Calculated properties

Formula  Space group  System  Functional  Remark  Result
hydroxylated monoclinic HfO2(-111), with 2.3 terminal OH and 2.3 bridging OH per nm²  -  band of the Ru-C stretch of CH bonded to two C and Ru (mixed with the antisymmetric Hf-O stretch of O bonded to three Hf and Ru; symmetric Hf-O stretch of O bonded to two Hf and Ru; one mode per cell) at the reacting site after the step O-H* + RuCp2 → O-Ru(C5H5)* + CpH, 1.3 nm² cell  GGA-PBEsol  such values missed their lab check in r2SCAN+rVV10; the product may have lower forms; less sure, as it couples to atoms that were held  harmonic normal-mode frequency 441 cm-1
titanium disilicide  Fddd, No. 70  Ca diffusion via vacancies, Si-substitutional, in a pair with V_Si, axes chosen so that c > b > a, rich limits at Δμi = 0 or zero vacancy formation energy, whichever is reached first, without other compounds  PBEsol on r2SCAN geometries  the same calculation in r2SCAN missed its lab check; diffusion in real samples may be far faster  Ti-rich activation energy for diffusion via equilibrium vacancies 2.29 eV; Si-rich activation energy for diffusion via equilibrium vacancies 3.30 eV
fluorinated wurtzite ZnO(101̄0) with 11.9 F per nm²  -  surface O atom (bonded to 2 Zn, and to Hf of the adsorbate; 1.7 Å below the adsorbate-free surface's top heavy atom) beside intact adsorbed HfCl4, adsorbate coverage of 0.75 per nm²  r2SCAN on r2SCAN+rVV10 geometries  the surface is metastable, as it has a lower form; at best metastable, as a reacted form is lower; a bond of the surface opens  Bader atomic charge q(O) in the electronic ground state -1.27 e; final-state Bader charge of O, including the core-hole charge -0.80 e
grain-boundary diffusion of C along the Σ11 (113)[11̄0] symmetric tilt boundary of fcc Au  -  -  GGA-PBEsol  the same calculation in r2SCAN missed its lab check  ΔE_sub of C relative to the most stable C state there 0.50 eV; E(C_i) − E(most stable C state there) 0.00 eV
the aqueous cleavage of the Si-Si bond of Si(SiH3)(OH)2-SiH3 (a cluster model of silicon) by HF2⁻  -  4 further explicit waters, etchant at 1 mol/L, associative path  r2SCAN-D4/SMD//B3LYP-D4  this method missed its lab check  Gibbs free energy of intermediate 3 (bond cleaved, new group on the central atom) relative to the separated reactants at 25 °C 23.1 kJ/mol; Gibbs energy ΔG of the post-reactive complex relative to the reactants at infinite separation (25 °C) -104.7 kJ/mol
amorphous indium gallium zinc oxide with an atomic ratio of In:Ga:Zn = 1:4:1  -  Ga atom (bonded to 4 O; 3.33 Å from the defect) at an O vacancy holding one H (charge +1; as H on metal; the missing O was bonded to 1 In, 2 Ga and 1 Zn; nearest metals Ga at 1.8 Å, Zn at 2.1 Å, Ga at 2.3 Å, In at 2.4 Å and Ga at 3.5 Å)  r²SCAN  not checked against measurements; a learned potential made the glass; without the cell's charged background, about 0.2 eV higher per unit of positive charge; with the core hole its sign may differ  Ga 1s BE shift (initial state only) vs. mean Ga BE of the defect-free film -0.27 eV; Ga 1s BE shift (initial state only, same atom, defective minus pristine) 0.07 eV
gaseous MnBr(CO)2  -  name: bromodicarbonylmanganese  binary-encounter-Bethe (BEB) theory on G0W0 levels//ωB97X-D3(BJ)  not checked against measurements  total cross section for ionization by electron impact at 50 eV 13.1 Å²; total cross section for ionization by electron impact at 70 eV 14.0 Å²; total cross section for ionization by electron impact at 100 eV 14.0 Å²; total cross section for ionization by electron impact at 200 eV 11.6 Å²; total cross section for ionization by electron impact at 500 eV 7.20 Å²; total cross section for ionization by electron impact at 1000 eV 4.47 Å²
YAG (yttrium aluminum garnet)  Ia3̄d, No. 230  Be substituting for Y (BeY)  DD-RSH-CAM  the host's gap may be too wide; this method missed its lab check  (0/-) acceptor level above the valence band 2.75 eV; (0/-) acceptor level below the conduction band 5.33 eV
hydroxylated monoclinic ZrO₂(001) with a bridging OH coverage of 7.5 per nm², in which 7.5 OH per nm² have been replaced by F  -  reaction OH(surface) + 1/2 F2(g) → F(surface) + 1/2 O2(g) + 1/2 H2(g), periodic surface cell, 1.07 nm² in area  HSE06//r2SCAN+rVV10  not checked against measurements  coverage-averaged reaction energy, 0 → this coverage -0.73 eV
interstitial metal atom, W, in a-SiN:H with hydrogen concentration of 20 at.%  -  charge +2, Fermi level at the gap centre, ⟨lowest-energy site⟩ averaged over the simulation cells  DD-PBE0 on r2SCAN geometries  not checked against measurements; the glass is a bond-switching model; the glass settled further in some cells  solution energy relative to a free W atom -3.52 eV
amorphous indium gallium zinc oxide with an atomic ratio of In:Ga:Zn = 4:1:1  -  O atom (bonded to 3 In and 1 Zn; 2.88 Å from the defect) at an O vacancy holding one H (charge -1; as H on metal; the missing O was bonded to 3 In; nearest metals In at 2.0 Å, In at 2.1 Å, In at 2.3 Å, In at 3.1 Å and In at 3.3 Å)  HSE06 on r2SCAN geometries  such values missed their lab check; a learned potential made the glass; metals trap two of the electrons, and in HSE06 such forms are almost never as stable as charge +1; includes a lasting rearrangement of the glass  electric quadrupole coupling constant C_Q of the O-17 nucleus -2.26 MHz
OsAl  Pm3̄m, No. 221  Sb substituting for Os (SbOs)  PBEsol on r2SCAN geometries  not checked against measurements  heat of solution of antimony (references: bulk Sb and bulk Os) 1.59 eV
amorphous indium gallium zinc oxide with an atomic ratio of In:Ga:Zn = 5:1:3  -  In atom (bonded to 5 O; to 6 O without the defect; 3.87 Å from the defect) at an O vacancy (charge +2; the missing O was bonded to 2 In and 2 Zn; nearest metals In at 2.1 Å, Zn at 2.4 Å, In at 2.5 Å, Zn at 2.7 Å and Zn at 2.9 Å)  HSE06 on r2SCAN geometries  such values missed their lab check, which had only other elements; a learned potential made the glass; includes a lasting rearrangement of the glass  quadrupole coupling constant C_Q of ¹¹⁵In 204 MHz
interstitial F in amorphous In-Zn-O with an In/Zn atomic ratio of 2/1  -  averaged over sites  HSE06 (relaxed in HSE06) + transition-state theory with r2SCAN prefactors  a learned potential made the glass; not checked against measurements; a lower hop is often missed; one hop doesn't show how mobile it is  log10 of the F jump frequency per second via the lowest-barrier path, q = -1, at 100 °C -0.3; log10 of the F jump frequency per second via the lowest-barrier path, q = -1, at 250 °C 3.5; log10 of the F jump frequency per second via the lowest-barrier path, q = -1, at 400 °C 5.6
o-Hf₀.₅Zr₀.₅O₂(100) on a-SiO₂  -  O atom (bonded to 1 Si at 1.60 Å and 1 Hf at 2.00 Å with an angle of 127°; 2.9 Å from the defect's centre; 1.2 Å into the amorphous SiO2 from the interface) at an O vacancy with added N (charge -1; 0.8 Å into the orthorhombic Hf0.5Zr0.5O2 from the interface) in a stack  HSE06 ΔSCF  atoms' shifts narrowly missed their lab check; one small model of the interface; the alloy is an ordered stand-in  O 1s BE shift vs. the same atom without the defect -0.30 eV
alpha-aluminium oxide  R3̄c, No. 167  Ca substituting for Al neighboring the H interstitial (Ca_{Al}–Hᵢ), charge -1, spin 1/2, about C1 symmetry, nucleus: O with 4 Al at 1.86 to 1.98 Å and 1 H at 2.06 Å, 2.06 Å from the atom with the most spin, the higher in isotropic coupling's size of 2 such  HSE  this charge is never the stable one  isotropic ¹⁷O hyperfine constant A_iso -37.0 MHz; anisotropic part b of the ¹⁷O hyperfine interaction (A∥ = a_iso + 2b) -8.70 MHz; CQ(¹⁷O) 2.26 MHz; electric field gradient asymmetry parameter 0.61; spin density integrated over the atom's Voronoi cell 0.047 electrons; Ns↑ − Ns↓ in the atom's PAW sphere 0.004 electrons
pentatitanium trisilicide  P6₃/mcm, No. 193  interstitial B diffusion, direction of minimum diffusivity, lying in the (001) plane  RPBE + harmonic transition-state theory on rescaled r2SCAN geometries and vibrations  not checked against measurements  log₁₀[D(100 °C)/(m² s⁻¹)] -46.2; log₁₀[D(400 °C)/(m² s⁻¹)] -27.8; log₁₀[D(800 °C)/(m² s⁻¹)] -19.3; activation energy for diffusion from the Arrhenius slope at 400 °C 3.05 eV; common logarithm of the diffusion frequency factor D₀ in m²/s at 400 °C -5.0
β-ZrF₄(100) slab with one ZrF₄ unit added  -  reaction Zr(CH3CN)* + 4 F* → ZrF4(CH3CN)(g) at the added Zr atom (originally bonded to 6 F), periodic surface cell, 1.54 nm² in area  ωB97M-V//r2SCAN+rVV10  not checked against measurements  desorption energy (E_des) of the etch product 2.70 eV
zinc-blende GaP  F-43m  N on P's site next to a vacancy of Ga, charge -1, C3v symmetry  PBEsol at r2SCAN's lattice  the cell may be too small  mean N–Ga distance over 3 neighbors of the defect N atom in a 64-site cell with one k-point 1.907 Å
an interstitial H2 molecule in amorphous Ga-Zn oxide (Ga:Zn = 2:1)  -  -  HSE  a learned potential made the glass; not checked against measurements  spread (1σ) over sites adjacent to voids in the lowest barrier for an elementary H₂ diffusion step at charge 0 0.38 eV
an antiparallel bilayer of GaSe-type GaTe with its upper layer shifted 7/12 of the cell's long diagonal from AbbA AccA stacking  -  sites lettered from the bottom, anions in capitals, AbbA BaaB is at 1/3  r2SCAN+rVV10  not checked against measurements  energy relative to AbbA BaaB stacking 11.55 meV per unit cell; vertical distance between the nearest atomic planes of adjacent layers 3.622 Å
the second transition state in the aqueous cleavage of the Si-H bond of Si(SiH3)(SnH3)(OH)-H (a cluster model of SiGeSn) by F⁻  -  3 further explicit waters, etchant at 1 mol/L, associative path; at this point: Si-H breaks and 3 H transfers  B3LYP-D4/C-PCM  -  interatomic distance r(Si-H) for the bond to the departing group 2.066 Å; imaginary frequency magnitude 610 cm-1
pristine TiN(100) after an uptake of 8.4 O atoms nm⁻²  -  recoil ejection of TiO from the surface, TiO with its bridging ligands kicked collectively along the outward normal, 1 Ti–N + 3 Ti–O + 1 O–Ti bonds to the surface, Ti depth 0.25 Å below the top atom, cell area 0.71 nm², 0 K  RPBE on r2SCAN geometries  not checked against measurements  unrelaxed removal energy of neutral TiO (all atoms fixed) 13.56 eV
H2O2 adsorbed on bare Cu2O(111)  -  coverage 0.81 per nm², intact  r2SCAN+rVV10  at best metastable, as a reacted form is lower in r2SCAN+rVV10  shortest bond length between an O atom of the adsorbate and an Cu atom of the surface 1.91 Å; shortest hydrogen-to-acceptor distance, O-H···O, with the H from the adsorbate 1.74 Å; largest-magnitude change in O-H bond length on adsorption (signed) 0.031 Å; maximum change in O–O bond length upon adsorption 0.021 Å